First-principles data

* Si, Au(Si)-H(i) complex, charge -1, spin 1/2, about C1 symmetry, nucleus: Si with 4 Si at 2.36 to 2.37 Å, 7.72 Å from the atom with the most spin: hybrid DFT (HSE06) (remark: the isotropic part lacks core polarization) eigenvalue of A(²⁹Si) closest to zero -20.9 MHz, intermediate-magnitude principal value of the ²⁹Si hyperfine tensor -21.6 MHz, ²⁹Si principal hyperfine coupling constant of largest magnitude -33.8 MHz
* 4H-SiC in P6_3mc, As(Si)-C(i) complex, 4H polytype, charge 0, spin 1/2, on the hexagonal site of Si, about Cs symmetry, nucleus: Si with 5 C at 1.91 to 2.10 Å, 1.98 Å from the atom with the most spin: hybrid DFT (HSE06) (remark: the isotropic part lacks core polarization) eigenvalue of A(²⁹Si) closest to zero 12.8 MHz, intermediate-magnitude principal value of the ²⁹Si hyperfine tensor 13.2 MHz, ²⁹Si principal hyperfine coupling constant of largest magnitude 14.5 MHz
* β-Si3N4, H(i)-O(i) complex, charge 0, spin 1/2, about C1 symmetry, nucleus: Si with 4 N at 1.71 to 1.75 Å, 2.94 Å from the atom with the most spin: hybrid DFT (HSE06) (remark: this charge is never the stable one; the isotropic part lacks core polarization) eigenvalue of A(²⁹Si) closest to zero 7.68 MHz, intermediate-magnitude principal value of the ²⁹Si hyperfine tensor 10.0 MHz, ²⁹Si principal hyperfine coupling constant of largest magnitude 10.1 MHz